Simulation summary

Q: What does SevenNet-l3i5 (machine-learned potential) give for ordered MnHf$_{0.5}$Ti$_{0.5}$O$_{3}$ (space group No. 146) (-0.5% (0001) biaxial strain)?
A: The E(ε) − E(0) is 0.562 meV/atom and the mean in-plane normal stress in the tension-positive convention is -1.551 GPa.

Task: estimate the r2SCAN result for ordered Ta$_{0.4}$Nb$_{0.6}$N (space group No. 187) ((0001) plane strained biaxially by -2.25%, remaining dimensions unchanged).
Answer: E(ε) − E(0) 30.61 meV/atom and mean in-plane normal stress in the tension-positive convention -21.18 GPa

Q: What does Stillinger-Weber (force field) give for ordered HgTe$_{0.75}$Se$_{0.25}$ (space group No. 215) (+1.6% [110] uniaxial strain)?
A: The E(ε) − E(0) is 1.089 meV/atom and the longitudinal stress in uniaxial tension (+) or compression (−) is 0.656 GPa.

Q: What does SevenNet-0 (machine-learned potential) give for CuZr (space group Pm-3m) (+1.5% biaxial strain in the (111) plane)?
A: The E(ε) − E(0) is 3.816 meV/atom and the mean in-plane normal stress in the tension-positive convention is 2.356 GPa.

Q: What does GFN1-xTB (tight binding) give for Al2 In1 P3 (space group No. 25) (-2.4% (010) biaxial strain)?
A: The E(ε) − E(0) is 10.51 meV/atom and the mean in-plane normal stress in the tension-positive convention is -3.099 GPa.

Task: estimate the SevenNet-l3i5 (machine-learned potential) result for Cu1 K1 Mo1 N2 (space group No. 115) (-1% [100] uniaxial strain).
Answer: E(ε) − E(0) 0.216 meV/atom and longitudinal stress in uniaxial tension (+) or compression (−) -0.405 GPa

Q: What does PBEsol give for Mo1 O6 Re1 (space group No. 123) (+2.4% (001) biaxial strain) (remark: doubtful)?
A: The E(ε) − E(0) is 28.76 meV/atom.

Task: estimate the PBEsol result for Br2 Cs1 I1 Sn1 (space group No. 38) (+2% [001] uniaxial strain, lateral dimensions fixed).
Answer: E(ε) − E(0) 1.714 meV/atom and longitudinal stress in uniaxial tension (+) or compression (−) 0.684 GPa

Task: estimate the PET-OMAD-S (machine-learned potential) result for B2 YRh (-2.25% [001] uniaxial strain).
Answer: E(ε) − E(0) 2.254 meV/atom and longitudinal stress in uniaxial tension (+) or compression (−) -1.754 GPa

Q: What does LDA give for C (space group No. 69) (+2% [100] uniaxial strain, lateral dimensions fixed)?
A: The E(ε) − E(0) is 9.953 meV/atom and the longitudinal stress in uniaxial tension (+) or compression (−) is 21.50 GPa.

Q: What does EAM (force field) give for Co1 Fe14 Ni1 (space group No. 65) ((001) plane strained biaxially by +2%, remaining dimensions unchanged)?
A: The E(ε) − E(0) is 11.17 meV/atom and the mean in-plane normal stress in the tension-positive convention is 7.286 GPa.

Task: estimate the PBE+D3(BJ) result for Mo1 Se8 Ti1 Zr2 (space group No. 10) (-4.5% [010] uniaxial strain).
Answer: E(ε) − E(0) 15.53 meV/atom and longitudinal stress in uniaxial tension (+) or compression (−) -5.377 GPa

Task: estimate the MACE-MPA-0 (machine-learned potential) result for ordered GaP$_{0.5}$As$_{0.5}$ (space group No. 115) (+1% (100) biaxial strain).
Answer: E(ε) − E(0) 1.969 meV/atom and mean in-plane normal stress in the tension-positive convention 1.407 GPa

Task: estimate the PET-OMat-S+D3(BJ) (machine-learned potential) result for Mo1 Se1 Te1 (space group No. 160) (+2% (0001) biaxial strain).
Answer: E(ε) − E(0) 9.604 meV/atom and mean in-plane normal stress in the tension-positive convention 3.567 GPa

Q: What does MACE-MPA-0 (machine-learned potential) give for Ge1 Ni1 Pt3 Si3 (space group No. 6) (-2% [100] uniaxial strain)?
A: The E(ε) − E(0) is 3.115 meV/atom and the longitudinal stress in uniaxial tension (+) or compression (−) is -3.488 GPa.

Task: estimate the PET-OMat-S+D3(BJ) (machine-learned potential) result for ordered In$_{0.75}$Ga$_{0.25}$Se (space group No. 156) (-2% (0001) biaxial strain).
Answer: E(ε) − E(0) 6.193 meV/atom and mean in-plane normal stress in the tension-positive convention -1.829 GPa